DFT results

When nitrogen-site carbon (next to 3 Ge) in Ge$_5$SiN$_8$ in No. 82 (1 in 16) is calculated with HSE06@PBE (remark: doubtful), the calculated maximum gap around the Fermi energy is 2.277 eV.
We ran HSE06@PBE on a two-dimensional (2D) nanosheet of calcium cadmium bromide CaCdBr$_4$ in No. 10 (2 layers) and found that its electron affinity is 3.79 eV.
When tellurium-site sulfur (site 4 of 5) in cadmium mercury telluride CdHg$_4$Te$_5$ in No. 8 (1 in 15) is calculated with DFT-PBEsol, the a-axis length is 7.922 Å, the lattice parameter b is 4.577 Å, the c-axis lattice parameter is 18.87 Å, the average of the 4 shortest interatomic distances from the doping site is 2.598 Å and the relative change in volume per atom is -1.954 %.
We ran DFT-PBE on a neutral niobium vacancy in NbP (niobium phosphide) in No. 109 (36-atom cell, P-rich) (remark: doubtful) and found that its energy of formation is 2.40 eV.
When InSb (F-43m) is measured, the ionisation energy is 4.8 eV (sum of gap and electron affinity). We ran revTPSS on wurtzite indium antimonide(11-20) (4.6 Å film) and found that its E$_{vac}$ − E$_{VBM}$ is 5.06 eV.
When 6R-calcium disilicide(11-20) in No. 166 (3.9 Å film) is calculated with r²SCAN+rVV10, the WF is 3.68 eV.
We ran LDA (VWN) on a sheet of VS2 in P-3m1 (4 layers) and found that its density of states N(E) averaged over approximately E$_F$ ± 0.2 eV is 0.679 states/eV per atom.
We ran PW91 on rock-salt magnesium sulfide(001) in No. 225 (15.7 Å film) and found that its electron affinity is 2.75 eV.
We ran HSE06@PBE on a two-dimensional (2D) nanosheet of indium gallium sulfide InGaS$_2$ in No. 164 (1 layer) and found that its calculated energy band gap is 2.85 eV.
We ran DFT (LDA) on orthorhombic TiNiSi(100) in No. 62 (6.2 Å film) and found that its WF is 4.58 eV.
We ran DFT-PBEsol on aluminum-site germanium (site 2 of 2) in Li$_3$AlH$_6$ (lithium aluminum hexahydride) in No. 148 (1 in 4) (remark: doubtful) and found that its M$_{tot}$ per cell is 0.333 Bohr magnetons and its largest local spin magnetic moment μ$_{spin}$ is 0.057 Bohr magnetons.
When Si$_3$C(110) in No. 44 (16.1 Å film) is calculated with DFT-r2SCAN, the mean distance to the closest neighbouring atom is 1.895 Å, the geometric slab thickness excluding atomic radii is 15.50 Å and the smallest interatomic separation is 1.775 Å.
When Pb$_3$GeSn$_2$(010) in No. 44 (7.0 Å film) is calculated with PBE+D3(BJ), the WF is 4.44 eV.
When HfVO4 in Pc is calculated with AM05, the net magnetization is 0.17 μB/atom.
We ran DFT-PBE on the (010) surface of TaNb in Cmmm (11.6 Å film) (remark: doubtful: it includes the strain energy of another functional's geometry) and found that its surface formation energy is 2.21 J m-2.
We ran DFT (LDA) on B$_4$N$_2$PAs(11-20) in No. 156 (7.4 Å film) (remark: doubtful: it includes the strain energy of another functional's geometry) and found that its surface formation energy is -0.11 J m-2.
When PdIn$_4$ intermetallic in No. 68 is calculated with WC, the density of states N(E) averaged over approximately E$_F$ ± 0.4 eV is 0.489 states/eV per atom.
We ran DFT-PBEsol on the (110) face of thallium arsenide TlAs in No. 216 (9.0 Å film) (remark: doubtful: it includes the strain energy of another functional's geometry) and found that its surface formation energy is 0.39 J m-2.
When the strontium calcium niobium oxide Sr$_5$CaNb$_2$O$_8$ in No. 139 is calculated with DFT-r2SCAN, the E$_{form}$ is -2.39 eV atom⁻¹.
We ran vdW-DF-cx on barium-site lanthanum (5-fold site) in Ba$_5$Al$_5$Pb intermetallic in No. 187 (1 in 15) and found that its density of states N(E) averaged over approximately E$_F$ ± 0.4 eV is 0.438 states/eV per atom.
When the (10-10) surface of hcp Tc in P63/mmc (7.1 Å film) is calculated with DFT-PBE (remark: doubtful: it includes the strain energy of another functional's geometry), the surface formation energy is 2.54 J m-2.
We ran WC on a neutral Li-on-Ru antisite in LiRuN in P63mc (under +1.6% of biaxial strain in the (0001) plane (on the ordered crystal's own axes), 24-atom cell) and found that its calculated electronic gap between occupied and empty levels is 0.000 eV.
We ran PBE+D3(BJ) on gallium-site mercury (site 1 of 4) in Ga$_4$Se$_3$S in No. 156 (1 in 16) and found that its a-axis length is 3.767 Å, its c-axis lattice parameter is 15.46 Å, its average of the 4 shortest interatomic distances from the doping site is 2.615 Å and its relative change in volume per atom is -0.312 %.
We ran vdW-DF-C09 on antimony-site silicon (site 3 of 3) in BiSb$_3$Te$_6$ in No. 8 (1 in 9) (remark: doubtful) and found that its M$_{tot}$ per cell is 0.001 Bohr magnetons and its largest local spin magnetic moment μ$_{spin}$ is 0.000 Bohr magnetons.
When a neutral scandium-on-tantalum antisite in scandium tantalum boride ScTaB$_4$ in No. 47 (24-atom cell) is calculated with DFT-PBEsol, the mean outward relaxation of the nearest neighbours around the defect is 0.004 Å and the maximum host-atom displacement Δr$_{max}$ is 0.009 Å.
We ran DFT (LDA) on a two-dimensional (2D) nanosheet of HfTiSe$_2$Te$_2$ in No. 6 (2 layers) (remark: doubtful) and found that its WF is 5.24 eV.
When a two-dimensional (2D) nanosheet of hafnium zirconium selenide Hf$_2$ZrSe$_6$ in No. 12 (2 layers) is calculated with HSE06@PBE, the electron affinity is 4.74 eV.
In the lab, NbC (Fm-3m) shows a mean surface energy of 2.35 J/m². When B1 niobium carbide(001) (11.1 Å film) is calculated with DFT-PBE (remark: doubtful: it includes the strain energy of another functional's geometry), the surface formation energy is 1.28 J m-2.
We ran PBE+D3(BJ) on a neutral bismuth vacancy (next to 6 Te) in Bi$_2$Te$_2$Se in No. 160 (35-atom cell, from the pure elements) (remark: doubtful) and found that its energy of formation is 2.49 eV.
When the (11-20) surface of Ga2CS in R3m (5.3 Å film) is calculated with DFT-PBE, the E$_{vac}$ − E$_{VBM}$ is 4.91 eV.
In experiments on bulk Ga2Se3 (β, Cc), the band gap is 1.98 eV (300 K, indirect, optical absorption). We ran HSE06@PBE on β-gallium(III) selenide(010) (11.7 Å film) and found that its calculated energy band gap is 2.15 eV.
When Zn$_2$CdGa$_2$GeO$_8$ in No. 8 is calculated with SevenNet-0 (machine-learned potential), the shear sound speed (polycrystalline) is 2.466 km s⁻¹ and the elastic-constant Debye temperature T$_D$ is 365.7 K.